r2SCAN with spin-orbit coupling run on radium calcium bismuth oxide Ra2Ca2Bi2O (#139) finished: inversion energy by r2SCAN (negative if inverted) = 0.16 eV